Calculated properties

Formula & Space group & System & Theory & Remark & Formation energy [eV] \\
\hline
Ti6CN & P-31c & neutral N interstitial, 48-atom cell, from the pure elements & PBEsol & - & -4.2 \\
Hf2InC MAX phase & - & Vac_{C}^0, 32-atom cell, μ_i = μ_i(pure element) & PET-MAD-S 1.6 (machine-learned potential) & - & 3.6 \\
La5Sb3Br & P63/mcm & neutral H interstitial, 36-atom cell, from the pure elements & r²SCAN+SOC & doubtful: it includes the strain energy of another functional's geometry & -0.2 \\
W3MoSSe7 & Cm & neutral Mo-on-W antisite (next to 6 Se), 24-atom cell, from the pure elements & MS-B86bl & doubtful: it includes the strain energy of another functional's geometry & -0.4 \\